First-principles data

α-cristobalite SiO2(101) slab with single (Q3) silanols at a coverage of 4.9 nm⁻², O atom (in C10H10O3Sc; bonded to 2 O) of the adsorbed product of the step O-Sc(C5H5)2* + O3 → O-Sc(C5H5)(C5H5O3)* (earlier: ScCp3 binds at O-H and loses Cp as CpH), θ = 0.61 nm⁻² by PBEsol ΔSCF on r²SCAN+rVV10 geometries (remark: its lab check passed, but had no case like this; the product may have lower forms; less sure, as electrons probably drifted into a level that the hole pulls down) => O 1s BE (vs. E_vac of the adsorbate-free surface, one-point calibration to experiment) 539.55 eV, O 1s BE shift from the substrate signal 1.61 eV
h-BN (space group P63/mmc), O on N's site next to Si on B's site, at the measured lattice, charge +1, spin 1/2, about Cs symmetry, nucleus: B with 3 N at 1.42 to 1.47 Å, 2.65 Å from the atom with the most spin, mean of 2 alike by HSE06 => ¹¹B quadrupolar coupling constant CQ 3.69 MHz, quadrupolar asymmetry parameter ηQ 0.16, atomic spin population (Voronoi partitioning) 0.006 electrons, integrated p spin density inside the atomic PAW sphere 0.002 electrons
quartz-type germanium(IV) oxide, titanium on the germanium site, charge +1, spin 1/2, about C1 symmetry, nucleus: O with 1 Ge at 1.76 Å and 1 Ti at 1.77 Å, 2.89 Å from the atom with the most spin by r²SCAN on HSE06 geometries (remark: a lower, rearranged state exists; in a test radical the isotropic part was over 25% off the all-electron value) => ¹⁷O isotropic hyperfine coupling constant -12.2 MHz, A_dip(¹⁷O) (A∥ = A_iso + 2A_dip) -13.5 MHz
IrO2 (space group P42/mnm), Co on Ir's site by RPBE on r²SCAN geometries (remark: not checked against measurements) => solution energy of Co relative to bulk Co and bulk Ir -0.56 eV
amorphous ZrF4, ligand transfer F* + Hhfac → hfac* + HF, which hands hfac to a top Zr atom (originally bonded to 6 F), 1.39 nm² cell by r²SCAN+rVV10 (remark: this method missed its lab check on barriers; one site of one small amorphous model; the saddle may be that of another motion) => E(TS) − E(adsorbed state) 0.64 eV, apparent activation barrier relative to the separated reactants -0.62 eV, reverse barrier from the adsorbed products 0.11 eV
trigonal Nb2N (niobium subnitride) (space group P-31m), interstitial oxygen, H2O and H2 partial pressures of 1 bar each, compound formation neglected by PBEsol on rescaled r²SCAN geometries (remark: not checked against measurements; beyond the dilute limit, so only a formal value) => log₁₀ solubility of O (O/host atomic ratio) at 100 °C -0.7, log₁₀ solubility of O (O/host atomic ratio) at 400 °C -1.6, log₁₀ solubility of O (O/host atomic ratio) at 800 °C -1.8
bulk LiF (space group Fm-3m), etch reaction LiF(s) + iPrOH(g) → Li(OiPr)(g) + HF(g) by r²SCAN+rVV10 => ΔE_overall per atom removed 3.73 eV
MoSi2 (space group I4/mmm), Ca on Mo's site by r²SCAN => q_Bader(Ca) 1.10 e, Ca site moment, m(Ca) 0 μB, relaxation volume 13.4 Å^3, d_min(Ca-Si) 2.71 Å, d_min(Ca-Mo) 3.20 Å
surface reaction Si2Cl6(ads) → 2 SiCl3(ads) on Si-terminated CoSi2(111) with 5.4 CH2CHCH2 per nm² coadsorbed, in-plane cell area 1.12 nm² by rev-vdW-DF2 (remark: this method missed its lab check on clean surfaces' barriers; the surface itself rearranges; no saddle, and the path may rise further) => Ea along the proposed path (from the adsorbed reactant) 2.38 eV, peak energy of the proposed reaction pathway with respect to the gaseous reactant 1.79 eV
amorphous SiO2/amorphous InGaZnO4 heterostructure, O atom (bonded to 3 Si at 1.76 to 1.81 Å; 4.7 Å from the defect's centre; 5.7 Å into the amorphous SiO2 from the other interface) at an O vacancy (charge +2; 3.0 Å into the amorphous SiO2 from the interface) in a stack by HSE06 ΔSCF (remark: atoms' shifts narrowly missed their lab check; one small model of the interface; includes a wider rearrangement of the stack; atoms move off their sites; not converged with the cell's size) => XPS binding-energy shift of O 1s from the same atom's defect-free value 3.07 eV
H loss from cyclo[C(CHCH2)CH(O)CHCHCH]* to the surface, giving cyclo[C(CHCH)CH(O)CHCHCH]* + H*, on Rh(100) by harmonic transition-state theory on rev-vdW-DF2 (remark: this method missed its lab check on barriers) => log10(kf/s⁻¹) at 200 °C 8.6, log10(kf/s⁻¹) at 300 °C 9.4, log10(kf/s⁻¹) at 400 °C 9.9, log10(k_rev/s⁻¹) at 300 °C, per site at unit coverages 8.3
fluorinated monoclinic HfO2(-111), with 18.3 F per nm², surface F atom (bonded to Hf, and to Hf of the adsorbate; level with the adsorbate-free surface's top heavy atom; one of 2 alike) beside intact adsorbed HfI4, coverage 0.76 per nm² by PBEsol ΔSCF on r²SCAN+rVV10 geometries (remark: its lab check passed, but had no case like this; the surface is metastable, as it has a lower form; at best metastable, as a reacted form is lower; a bond of the surface opens) => F 1s BE (vs. E_vac of the adsorbate-free surface, one-point calibration to experiment) 691.92 eV